Calculated properties

PBEsol predicts that a gold-on-silver substitution (site 3 of 3) in CoAg (P-3m1) (4.17% Au) has a lattice constant a of 2.680 angstrom, a lattice constant c of 26.34 angstrom, an average distance from the impurity site to the 12 nearest atoms of 2.756 angstrom and a relative variation of the volume per atom of 0.120 %. r2SCAN+D3(BJ) gives NbW3S6Se2 (P3m1) a lattice constant a of 3.240 angstrom and a lattice constant c of 24.99 angstrom. PBEsol gives Bi substituting for Se (3-fold site) in a sheet of SbSe2 (1 in 48) a lattice constant a of 4.031 angstrom, a b-axis lattice constant of 15.36 angstrom, a thickness between the outermost atoms of 3.781 angstrom, an average distance from the impurity site to the 3 nearest atoms of 3.021 angstrom and a change in the in-plane area per atom of 0.099 %. PBEsol predicts that a bismuth-on-tin substitution in UNi4Sn (F-43m) (1 in 4) has a lattice constant a of 6.971 angstrom, an average distance from the impurity site to the 16 nearest atoms of 2.957 angstrom and a relative variation of the volume per atom of 1.129 %. r²SCAN predicts that MgCd2ZnO4 (Cm) has a lattice constant a of 12.46 angstrom, a b-axis lattice constant of 3.397 angstrom, a lattice constant c of 11.90 angstrom and a lattice angle β of the conventional cell of 117.9 °. r²SCAN predicts that an arsenic-on-tellurium substitution (next to 1 Cd, 2 Mg and 1 Zn) in MgCdZn2Te4 (Pm) (25% As) has a lattice constant a of 7.355 angstrom, a b-axis lattice constant of 4.298 angstrom, a lattice constant c of 7.484 angstrom, an average distance from the impurity site to the 4 nearest atoms of 2.547 angstrom and a relative variation of the volume per atom of -6.128 %. r²SCAN predicts that a cesium-on-barium substitution in NaBa3RuO6 (R-3c) (1 in 12) (remark: not the ground state) has a lattice constant a of 10.20 angstrom, a lattice constant c of 11.88 angstrom, an average distance from the impurity site to the 8 nearest atoms of 2.929 angstrom and a relative variation of the volume per atom of 1.239 %. PBEsol gives PuNi2Si2 (I4/mmm) a lattice constant a of 3.874 angstrom and a lattice constant c of 9.687 angstrom. HSE06 predicts that an aluminum-on-zinc substitution in ZnSnSi2O7 (C2/c) (1 in 4) has a lattice constant a of 6.528 angstrom, a b-axis lattice constant of 8.318 angstrom, a lattice constant c of 9.351 angstrom, an average distance from the impurity site to the 6 nearest atoms of 1.931 angstrom and a relative variation of the volume per atom of -0.519 %. r2SCAN+rVV10 predicts that GeI2 (P63mc) has a lattice constant a of 4.221 angstrom, a lattice constant c of 13.82 angstrom, a D_calc of 5.082 g/cm³, a mean NN distance of 3.000 angstrom and an average spacing between neighboring layers of 6.913 angstrom. In experiments on it, c = 13.33 Å (Cd(OH)Cl type (C27)). r2SCAN+D3(BJ) gives ZrTe2 (R-3m) a lattice constant a of 3.984 angstrom, a lattice constant c of 20.91 angstrom, a D_calc of 6.003 g/cm³, a mean NN distance of 2.903 angstrom and an average spacing between neighboring layers of 6.971 angstrom. In the lab, ZrTe2 (P-3m1) shows a density of 6.38 g/cm³. r²SCAN predicts that a titanium-on-hafnium substitution in HfRuPdGa (I-4m2) (1 in 8) has a lattice constant a of 4.215 angstrom, a lattice constant c of 6.949 angstrom, an average distance from the impurity site to the 12 nearest atoms of 2.773 angstrom and a relative variation of the volume per atom of -1.002 %. PBEsol gives a palladium-on-cobalt substitution (next to 6 Co, 1 Ga and 6 Ge) in Co4GaGe3 (R3) (1 in 16) a lattice constant a of 6.462 angstrom, a lattice constant c of 8.042 angstrom, an average distance from the impurity site to the 13 nearest atoms of 2.678 angstrom and a relative variation of the volume per atom of 1.613 %. r2SCAN+rVV10 predicts that ordered WS0.5Se1.5 (P3m1) has a lattice constant a of 3.266 angstrom and a lattice constant c of 25.96 angstrom. PBEsol predicts that FeRh6Pt (P4/mmm) has a lattice constant a of 5.346 angstrom and a lattice constant c of 3.772 angstrom. r²SCAN gives a lead-on-bismuth substitution in PtBiSe (P213) (1 in 8) a lattice constant a of 6.497 angstrom, an average distance from the impurity site to the 4 nearest atoms of 2.779 angstrom and a relative variation of the volume per atom of -0.341 %.